## baddeleyite-type HfO2, (In_Hf–Y_Hf) defect complex, charge -1, spin 1/2, about C1 symmetry, nucleus: O with 3 Hf at 2.06 to 2.13 Å, 2.54 Å from the atom with the most spin
PBEsol on HSE06 geometries results
remark: this charge is never the stable one
isotropic hyperfine interaction with the oxygen-17 nucleus: -10.2 MHz
uniaxial hyperfine constant b of the oxygen-17 nucleus (A∥ = a + 2b): -17.3 MHz
eQV_zz/h at the ¹⁷O nucleus: -1.52 MHz
Voronoi spin population of the atom: 0.110 electrons

## alpha-Al2O3 (space group No. 167), Ru_i, charge +3, spin 1/2, about C1 symmetry, nucleus: O with 3 Al at 1.86 to 2.11 Å and 1 Ru at 1.93 Å, 1.93 Å from the atom with the most spin
HSE06 results
isotropic hyperfine interaction with the oxygen-17 nucleus: -4.93 MHz
uniaxial hyperfine constant b of the oxygen-17 nucleus (A∥ = a + 2b): -10.7 MHz
eQV_zz/h at the ¹⁷O nucleus: -3.39 MHz
quadrupolar asymmetry parameter ηQ: 0.78
Voronoi spin population of the atom: 0.058 electrons
atomic s spin population ρs (PAW sphere): 0.001 electrons